DFT results

compound, symmetry, method, result
orthorhombic La7Ru2Ge2, "Imm2, #44", r2SCAN meta-GGA, interband ε2 (0.5 eV) 63; interband ε2 (0.75 eV) 33; interband ε2 (1 eV) 27; interband ε2 (1.25 eV) 26; interband ε2 (1.5 eV) 31; interband ε2 (2 eV) 26
C8H7NO3S, P21/m, r2SCAN+rVV10, "electrons per atom (filled shells, N 2p) 3.5; band centre from the valence band top (filled shells, N 2p) -4.58 eV; electrons per atom (filled shells, S 3p) 1.7; band centre from the valence band top (filled shells, S 3p) -7.06 eV"
monoclinic YRh3P2, "C2/m, #12", r2SCAN meta-GGA, resistivity times mean free path along worst axis 99.4 ×10⁻¹⁶ Ω m²
rock salt LaN, -, r2SCAN shifted to the HSE06 gap, direct absorption at 589 nm 18 per μm; efficiency of an ideal solar cell 0.5 μm thick by direct absorption 23.2 %
tetragonal NaLaCo4P4, "P4/mmm, #123", r2SCAN meta-GGA, unscreened plasma energy of free electrons 3.90 eV; least unscreened plasma energy over polarisations 3.43 eV; lowest plasmon 16.78 eV; sunlight absorbed by an opaque piece 46 %; daylight through a 10 nm film 30 %; width of hyperbolic range 0.00 eV
tetragonal Li3Pt2Si, "I41/amd, #141", r2SCAN meta-GGA, plasma frequency 4.75 eV; rms Fermi velocity 6.62 ×10⁵ m/s; resistivity times mean free path 15.3 ×10⁻¹⁶ Ω m²; lowest plasma frequency 3.59 eV; highest plasma frequency 5.23 eV; resistivity times mean free path along best axis 12.9 ×10⁻¹⁶ Ω m²
CsRb2ZnF6, P21/c, r2SCAN meta-GGA, field gradient Vzz (Cs) -3.17 ×10²¹ V/m²; field gradient's asymmetry (Cs) 0.44; quadrupole coupling size (Cs) 0.263 MHz; highest NQR line (Cs) 0.055 MHz; field gradient Vzz (Rb) -2.57 ×10²¹ V/m²; field gradient's asymmetry (Rb) 0.95
tetragonal NdIr4B4, "P42/n, #86", r2SCAN meta-GGA, resistivity times mean free path along worst axis 52.1 ×10⁻¹⁶ Ω m²